DFT results

[transition-state theory on ωB97M-V//r²SCAN+rVV10] SiOCH model surface of methylated a-SiO2 (2.8 Si-CH3/nm², 1.4 OH/nm²), reaction C-H* + RuO4 → C-(RuO4·H)* at a full inhibitor layer of pivalic acid (bound by tBuCOOH + OH* → C5H9O2* + H2O; 0.7 per nm²), 1.45 nm² periodic slab, gas held at 10 Pa (remark: not checked against measurements; one patch of a glass that a learned potential made; the slab may have a lower form; with estimated vibrations): log10 of the net rate per site in s⁻¹ at 150 °C, ignoring competing reactions = -10.3, log10 of the net rate per site in s⁻¹ at 250 °C, ignoring competing reactions = -8.3, log10 of the net rate per site in s⁻¹ at 350 °C, ignoring competing reactions = -6.9
[transition-state theory on rev-vdW-DF2//r²SCAN+rVV10] amorphous Al2O3 with 7.2 OH per nm², reaction O-H* + Mo(PhEt)2 → O-Mo(PhEt)(PhEt·H)* (Mo(PhEt)2 = bis(ethylbenzene)molybdenum) at a full inhibitor layer of acetic acid (bound by AcOH + OH* → C2H3O2* + H2O; 5.4 per nm²), 1.11 nm² cell, gas at 10 Pa (remark: not checked against measurements; a spectator ligand has slipped on or left its metal; an unconfirmed saddle; one patch of a glass that a learned potential made; the product can fall back, so it assumes a further step that takes 1 s; the reference layer relaxed to a lower form; the slab has a lower form; with estimated vibrations): log10 of the net rate per site in s⁻¹ at 150 °C, ignoring competing reactions = -51.4, log10 of the net rate per site in s⁻¹ at 250 °C, ignoring competing reactions = -43.0, log10 of the net rate per site in s⁻¹ at 350 °C, ignoring competing reactions = -38.7
[transition-state theory on rev-vdW-DF2//r²SCAN+rVV10] clean W(110) surface, reaction [S]* + HfCp(NMe2)3 → NMe2* + [S]Hf(C5H5)(NMe2)2* (HfCp(NMe2)3 = (cyclopentadienyl)tris(dimethylamido)hafnium) at a full inhibitor layer of butanethiol (bound by BuSH → C4H9* + S* + ½ H2; 2.7 per nm²), 1.48 nm² periodic slab, gas held at 10 Pa (remark: not checked against measurements; from a constrained structure, not a true saddle; the product can fall back, so it assumes a further step that takes 1 s; with estimated vibrations): log10 of the net rate per site in s⁻¹ at 150 °C, ignoring competing reactions = -27.2, log10 of the net rate per site in s⁻¹ at 250 °C, ignoring competing reactions = -25.8, log10 of the net rate per site in s⁻¹ at 350 °C, ignoring competing reactions = -24.9
[transition-state theory on optB88-vdW//r²SCAN+rVV10] a-Si3N4 surface bearing 4.3 NH2 groups and 4.3 NH groups per nm², reaction N-H* + Hf(NEtMe)4 → N-Hf(NEtMe)3* + HNEtMe (Hf(NEtMe)4 = tetrakis(ethylmethylamido)hafnium) at a full inhibitor layer of butanal (bound by butanal → C4H8O*; 0.9 per nm²), 1.16 nm² periodic slab, gas held at 10 Pa (remark: not checked against measurements; crowded by its periodic images; its edge-sharing tetrahedra may be unusually reactive; one patch of a glass that a learned potential made; the slab has a lower form; with estimated vibrations): log10 of the net rate per site in s⁻¹ at 150 °C, ignoring competing reactions = 3.7, log10 of the net rate per site in s⁻¹ at 250 °C, ignoring competing reactions = 3.7, log10 of the net rate per site in s⁻¹ at 350 °C, ignoring competing reactions = 2.4
[transition-state theory on r²SCAN+rVV10] clean Ru(0001) surface, reaction HfCp(NMe2)3 → C11H22HfN3* + H* (by C-H scission; HfCp(NMe2)3 = (cyclopentadienyl)tris(dimethylamido)hafnium) at a full inhibitor layer of 2,2,6,6-tetramethyl-3,5-heptanedione (enol) (bound by Hthd → C11H19O2* + ½ H2; 1.9 per nm²), 1.57 nm² periodic slab, gas held at 10 Pa (remark: not checked against measurements; a product has no bond to the surface, and might desorb; assumes that the H is carried off; with estimated vibrations): log10 of the net rate per site in s⁻¹ at 150 °C, ignoring competing reactions = -22.3, log10 of the net rate per site in s⁻¹ at 250 °C, ignoring competing reactions = -19.4, log10 of the net rate per site in s⁻¹ at 350 °C, ignoring competing reactions = -17.3